Simulation summary

Q: What does LDA give for a (0001)-oriented surface of BiAs3 (space group R-3m, no. 166) (11.0 Å thick layer)?
A: The D(E) averaged from about 0.2 eV below to about 0.2 eV above E_F is 0.180 states/eV per atom.

Task: estimate the rev-vdW-DF2 result for a (0 1 0)-oriented surface of NbW3Mo (space group Fmm2, no. 42) (9.0 Å thick layer).
Answer: D(E) averaged from about 0.2 eV below to about 0.2 eV above E_F 0.814 states/eV per atom

Q: What does PBEsol give for a (1 0 0)-oriented surface of HfAgGe2 (space group P4/nmm, no. 129) (3.8 Å thick layer)?
A: The D(E) averaged from about 0.2 eV below to about 0.2 eV above E_F is 0.474 states/eV per atom.

Q: What does HSE06 give for a (10-10)-oriented surface of YPtSn (space group P-62m, no. 189) (19.3 Å thick layer)?
A: The D(E) averaged from about 0.2 eV below to about 0.2 eV above E_F is 0.358 states/eV per atom.

Q: What does vdW-DF2 give for a (10-10)-oriented surface of Y3Ni2AuIn3 (space group P-62m, no. 189) (19.5 Å thick layer) (remark: doubtful)?
A: The D(E) averaged from about 0.2 eV below to about 0.2 eV above E_F is 0.740 states/eV per atom.

Task: estimate the HSE06 result for the (110) surface of VW3Cr4 (space group P4/mmm) (8.4 Å film).
Answer: D(E) averaged from about 0.2 eV below to about 0.2 eV above E_F 0.549 states/eV per atom

Task: estimate the v2-sregTM result for TiV3C2P2 (space group P3m1, no. 156).
Answer: D(E) averaged from about 0.2 eV below to about 0.2 eV above E_F 0.366 states/eV per atom

Task: estimate the HSE12s result for the (100) surface of Ag3Cu4 (space group I4/mmm) (4.2 Å film).
Answer: D(E) averaged from about 0.2 eV below to about 0.2 eV above E_F 0.247 states/eV per atom

Task: estimate the r2SCAN-L result for Rh7Al3 (space group C2/m, no. 12).
Answer: D(E) averaged from about 0.2 eV below to about 0.2 eV above E_F 0.746 states/eV per atom

Q: What does PBEsol give for Sc3As2S (space group P-3m1, no. 164)?
A: The D(E) averaged from about 0.2 eV below to about 0.2 eV above E_F is 0.297 states/eV per atom, the shear modulus (VRH average) is 63.55 GPa, the E_Hill is 156.2 GPa, the C11 is 175.1 GPa, the C12 is 48.23 GPa and the C13 is 64.81 GPa.

Task: estimate the r2SCAN+SOC result for a (0 1 0)-oriented surface of Y6PdCu5 (space group Cmmm, no. 65) (21.8 Å thick layer).
Answer: D(E) averaged from about 0.2 eV below to about 0.2 eV above E_F 0.685 states/eV per atom

Q: What does r2SCAN give for a (1 0 0)-oriented surface of MgLa2Co2 (space group C2/m, no. 12) (8.7 Å thick layer)?
A: The D(E) averaged from about 0.2 eV below to about 0.2 eV above E_F is 0.744 states/eV per atom.